Simulation summary

Within DFT (r2SCAN), Hg2Zn5Cd3S2Te8 (space group P1) is found to have a ρ of 6.041 g/cm^3, an average nearest-neighbor distance of 2.561 angstrom, a unit-cell edge length a of 6.193 angstrom, a b of 9.763 angstrom, a lattice parameter c of 9.776 angstrom and a mean bond length at the Zn site for 4-fold coordination of 2.587 angstrom.